{"formula": "B1 CdS", "expt.": "CdS (phase not stated): band gap = 2.42 eV (direct, bulk)", "xc": "mBJ", "calculated largest spacing between adjacent energy levels near the Fermi level [eV]": 1.702, "calculated E_gap (HOMO-LUMO) [eV]": 1.702}
{"formula": "SiGe", "sg": "Pmma, #51", "case": "Co dopant on a Si site, in-plane biaxial strain of -1.2%, (100) orientation (pseudocubic {110}), 1-in-16 substitution", "xc": "DFT (PBEsol)", "lattice parameter along the a axis [Å]": 3.949, "lattice parameter b [Å]": 3.888, "c-axis length [Å]": 5.485, "average distance from the dopant site to its 4 nearest neighbors [Å]": 2.240, "lattice volume change on a per-atom basis [%]": -0.020}
{"formula": "SnSSe", "sg": "P3m1, #156", "case": "isolated sheet, N = 2 layers", "xc": "HSEsol", "valence band maximum below the vacuum level [eV]": 6.6}
{"formula": "Sc3AlN4(11-20) surface", "sg": "R-3m, #166", "case": "7.8-Å-thick slab", "xc": "HSE06 hybrid DFT", "valence band maximum below the vacuum level [eV]": 3.9}
{"formula": "MgHf2Zr", "sg": "Pmm2", "case": "neutral Zr-on-Hf antisite (site 3 of 4), 24-atom cell", "xc": "DFT (PBE)", "D(E) averaged from about 0.4 eV below to about 0.4 eV above E_F [states/eV per atom]": 1.017}
{"formula": "ZrSnS2Se2", "sg": "Cm, #8", "case": "isolated sheet, N = 2 layers", "xc": "r2SCAN+rVV10", "D(E) averaged from about 0.2 eV below to about 0.2 eV above E_F [states/eV per atom]": 0.100}
{"formula": "WFe2B3", "sg": "Amm2, #38", "case": "neutral vacant B site (site 2 of 4), 36 atoms/cell", "xc": "DFT (PBE)", "D(E) averaged from about 0.4 eV below to about 0.4 eV above E_F [states/eV per atom]": 0.616, "spin polarisation near the Fermi level [%]": -26.01, "total spin magnetic moment of the cell [μB]": 18.6, "maximum spin magnetic moment on a single atom [μB]": 1.676}
{"formula": "Pb3S2Se", "sg": "C2/m, #12", "xc": "MS2", "remark": "doubtful: it includes the strain energy of another functional's geometry", "enthalpy of formation [eV/atom]": -0.5}
{"formula": "Zn2NCl", "sg": "P3m1", "xc": "DFT-LDA", "remark": "doubtful: it includes the strain energy of another functional's geometry", "enthalpy of formation [eV/atom]": -0.4}
{"formula": "CoNiSi4", "sg": "R-3m", "case": "(11-20) surface, 3.8 Å film", "xc": "MACE-MPA-0 (machine-learned potential)", "surface energy [J/m²]": 1.5}
{"formula": "Ga3PAs2(010) surface", "sg": "Imm2, #44", "case": "11.8-Å-thick slab", "xc": "PET-OMat-S (machine-learned potential)", "surface energy [J/m²]": 0.6}
{"formula": "beta-Si3N4", "case": "C dopant on a N site (site 2 of 2), 1 of 16 replaced", "xc": "DFT (PBE)", "ΔE_sub [eV]": 3.3}
{"formula": "Ga5Al2Sb7", "sg": "Imm2", "xc": "HSE06@PBE", "calculated largest spacing between adjacent energy levels near the Fermi level [eV]": 0.962, "calculated E_gap (HOMO-LUMO) [eV]": 0.962}
{"formula": "MoNbSe4", "sg": "P-6m2, #187", "xc": "DFT (PBE)", "D(E) averaged from about 0.4 eV below to about 0.4 eV above E_F [states/eV per atom]": 0.398}
{"formula": "Al2AsSb(11-20) surface", "sg": "R3m, #160", "case": "10.4-Å-thick slab", "xc": "revTPSS", "calculated E_gap [eV]": 0.5}
{"formula": "NaCl-type GdS", "case": "neutral interstitial S, 32 atoms/cell", "xc": "r2SCAN meta-GGA", "remark": "not the ground state", "D(E) averaged from about 0.4 eV below to about 0.4 eV above E_F [states/eV per atom]": 0.490, "spin polarisation near the Fermi level [%]": -11.79, "maximum spin magnetic moment on a single atom [μB]": 6.960}